First-principles data

Ca8CuNi3 in Pm
functional: PBEsol
volume: 28 Å³/atom